1. orthorhombic ordered Hf0.5Ti0.5Si2 (Amm2, No. 38): PET-MAD-S 1.6 (machine-learned potential) lowest q = 0 optical phonon frequency ν_opt (minus sign if imaginary) 149.5 cm^-1
2. monoclinic Ni2AuAg (C2/m, No. 12): PET-OMat-S (machine-learned potential) lowest q = 0 optical phonon frequency ν_opt (minus sign if imaginary) 106.5 cm^-1
3. monoclinic In4N3Cl3 (Cm, No. 8): PET-OMat-S (machine-learned potential) lowest q = 0 optical phonon frequency ν_opt (minus sign if imaginary) 38.25 cm^-1
4. tetragonal Ag2Cu2Al (I4mm, No. 107): GGA-PBEsol lowest q = 0 optical phonon frequency ν_opt (minus sign if imaginary) 95.99 cm^-1
5. monoclinic YSc4N5 (C2/m, No. 12): GGA-PBEsol lowest q = 0 optical phonon frequency ν_opt (minus sign if imaginary) 182.4 cm^-1
6. rhombohedral ordered Ga0.5Al0.5P0.5Sb0.5 (R3m, No. 160): PET-OMAD-S (machine-learned potential) lowest q = 0 optical phonon frequency ν_opt (minus sign if imaginary) 68.24 cm^-1
7. PtAgCu3 (R3m): EAM (force field) lowest q = 0 optical phonon frequency ν_opt (minus sign if imaginary) 46.23 cm^-1
8. orthorhombic Hf2CSi (Pmn21, No. 31): PET-MAD-S 1.6 (machine-learned potential) lowest q = 0 optical phonon frequency ν_opt (minus sign if imaginary) 89.73 cm^-1
9. trigonal Ti3CN2 (P-3m1, No. 164): GGA-PBE lowest q = 0 optical phonon frequency ν_opt (minus sign if imaginary) 168.0 cm^-1
10. orthorhombic PtPdSi2 (Pmn21, No. 31): MACE-MPA-0 (machine-learned potential) lowest q = 0 optical phonon frequency ν_opt (minus sign if imaginary) 47.49 cm^-1
11. Pt3Pd2 (C2/m): EAM (force field) lowest q = 0 optical phonon frequency ν_opt (minus sign if imaginary) 102.0 cm^-1
12. hexagonal TiMoN2 (P-6m2, No. 187): PET-OMAD-S (machine-learned potential) lowest q = 0 optical phonon frequency ν_opt (minus sign if imaginary) 229.6 cm^-1
13. orthorhombic TiTaGe2Si2 (F222, No. 22): MACE-MPA-0 (machine-learned potential) lowest q = 0 optical phonon frequency ν_opt (minus sign if imaginary) 119.8 cm^-1
14. monoclinic In6Te2Se3S (Cm, No. 8): MACE-MPA-0+D3(BJ) (machine-learned potential) lowest q = 0 optical phonon frequency ν_opt (minus sign if imaginary) 37.26 cm^-1
15. monoclinic CdSb4 (P21/c, No. 14): GGA-PBE lowest q = 0 optical phonon frequency ν_opt (minus sign if imaginary) 14.50 cm^-1
16. Cs2ClBr (R-3m): PET-OMAD-S (machine-learned potential) lowest q = 0 optical phonon frequency ν_opt (minus sign if imaginary) 46.37 cm^-1
17. hexagonal WSiC2 (P63mc, No. 186): GGA-PBE lowest q = 0 optical phonon frequency ν_opt (minus sign if imaginary) 51.72 cm^-1
18. monoclinic PtNiAl2 (P21, No. 4): MACE-MPA-0 (machine-learned potential) lowest q = 0 optical phonon frequency ν_opt (minus sign if imaginary) 96.04 cm^-1
19. Al4SiO8 (C2/m): rigid-ion Morse (force field) lowest q = 0 optical phonon frequency ν_opt (minus sign if imaginary) -89.80 cm^-1
20. monoclinic ordered MoSe1.4Te0.6 (Cm, No. 8): PET-OMAD-S+D3(BJ) (machine-learned potential) lowest q = 0 optical phonon frequency ν_opt (minus sign if imaginary) 51.60 cm^-1
21. monoclinic Sn2ZnO3 (P21/m, No. 11): r2SCAN+D3(BJ) lowest q = 0 optical phonon frequency ν_opt (minus sign if imaginary) 48.15 cm^-1
22. rhombohedral ordered In0.4Al0.6As0.2Sb0.8 (R3m, No. 160): MACE-MPA-0 (machine-learned potential) lowest q = 0 optical phonon frequency ν_opt (minus sign if imaginary) 27.87 cm^-1
23. tetragonal CoNi2Cu2 (I4/mmm, No. 139): MACE-MPA-0 (machine-learned potential) lowest q = 0 optical phonon frequency ν_opt (minus sign if imaginary) 113.3 cm^-1
24. TiTaW2 (Cmm2): DFT-LDA lowest q = 0 optical phonon frequency ν_opt (minus sign if imaginary) 80.49 cm^-1